DFT results

r2SCAN meta-GGA gives Ta2W3Mo2 [R-3m] an elastic constant C11 of 431 GPa, an elastic constant C12 of 188 GPa, an elastic constant C13 of 211 GPa, an elastic constant C33 of 388 GPa, an elastic constant C44 of 138 GPa and an elastic constant C14 of -19.4 GPa. r2SCAN meta-GGA gives ZnGeO3 [C2/c] an electron occupation of the 2p subshell per oxygen atom of 5.1 and a DOS-weighted average of E − E_VBM over occupied O 2p states of -2.91 eV. r2SCAN meta-GGA predicts that tetragonal Sc2AgZn2 [P4/mbm, No. 127] has a mean Bader charge on scandium atoms of 1.52 e, a mean Bader charge on silver atoms of -0.90 e and a mean Bader charge on zinc atoms of -1.07 e. r2SCAN meta-GGA predicts that GdAgO2 [P63/mmc] has an electric field gradient V_zz at Ag of -20.9 ×10²¹ V/m², an EFG asymmetry parameter η at the Ag site of 0.00, an electric field gradient V_zz at Gd of 24.5 ×10²¹ V/m², an EFG asymmetry parameter η at the Gd site of 0.00, a Gd quadrupolar coupling constant C_Q (absolute value) of 753 MHz and a highest pure quadrupole resonance frequency of gadolinium of 376 MHz.